First-principles data

* CdZnAl4O8 (F-43m): MACE-MPA-0+D3(BJ) (machine-learned potential) G<sub>H</sub> 77.17 GPa, VRH-averaged elastic modulus E 203.7 GPa, second-order elastic constant C<sub>11</sub> 245.6 GPa, second-order elastic constant C<sub>12</sub> 159.1 GPa, second-order elastic constant C<sub>44</sub> 113.7 GPa, Poisson's ratio (Voigt–Reuss–Hill average) 0.319
* VCuKN<sub>2</sub> (P-4m2, tetragonal): DFT-PBEsol net magnetic moment μ 0.17 μB/atom
* spinel Ni<sub>2</sub>ZnO<sub>4</sub>, ferromagnetically ordered: DFT (r2SCAN) net magnetic moment μ 0.29 μB/atom
* SnVSe<sub>4</sub> (P3m1, trigonal): PBE+D3(BJ) ΔE<sub>f</sub> -0.43 eV/atom
* TiSSe, sheet: PW91 N(E) within ~0.2 eV of E<sub>F</sub> 0.260 states/eV per atom
* ZnMgO<sub>2</sub> (Pmn2<sub>1</sub>, orthorhombic): rigid-ion Morse (force field) atomic volume 12.4 Å^3/atom
* Cd2STe (P-4m2), +0.5% biaxial strain in the (110) plane: Stillinger-Weber (force field) strain energy per atom 0.382 meV atom⁻¹, ⟨σ<sub>∥</sub>⟩ (tension positive) 0.419 GPa
* Heusler SnCoCu<sub>2</sub>: DFT (LDA) net magnetic moment μ 0.21 μB/atom
* Zn<sub>3</sub>Cd<sub>2</sub>Se<sub>5</sub> (R3m, rhombohedral): SevenNet-l3i5+D3(BJ) (machine-learned potential) ΔE<sub>f</sub> -0.60 eV/atom
* Ta2SiGe (Pmm2): WC N(E) within ~0.2 eV of E<sub>F</sub> 0.362 states/eV per atom, mean magnitude of the group velocity on the Fermi surface 6.901 10⁵ m/s
* Si<sub>5</sub>C<sub>3</sub>Ge<sub>2</sub> (I-4m2, tetragonal), (001) in-plane biaxial strain of +3%: DFT-PBEsol atomic volume 14.2 Å^3/atom
* Pb2ZrHfO6 (Amm2): DFT-PBE (remark: doubtful) direction-averaged hole mass m<sub>h</sub> (harmonic mean) 0.538 m0
* VTiO<sub>4</sub> (P2<sub>1</sub>/c, monoclinic), (001) in-plane biaxial strain of +1.5%: DFT (r2SCAN) largest single-site spin moment (m<sub>max</sub>) 0.988 μ_B
* KGeI<sub>3</sub> (Pm-3m, cubic): PET-OMat-S (machine-learned potential) longitudinal wave velocity of the polycrystalline aggregate 3.024 km s⁻¹, polycrystalline transverse sound velocity 1.652 km s⁻¹, θ<sub>D</sub> from the mean sound velocity 157.5 K
* Ga<sub>3</sub>ScO<sub>6</sub> (R3, rhombohedral): mBJ direction-averaged hole mass m<sub>h</sub> (harmonic mean) 2.295 m0
* Al4P3As (P-4m2): DFT-PBE second-order elastic constant C<sub>13</sub> 58.03 GPa, second-order elastic constant C<sub>33</sub> 119.2 GPa, second-order elastic constant C<sub>44</sub> 58.06 GPa, Poisson's ratio (Voigt–Reuss–Hill average) 0.259, empirical Vickers hardness estimate 6.832 GPa, longitudinal wave velocity of the polycrystalline aggregate 7.228 km s⁻¹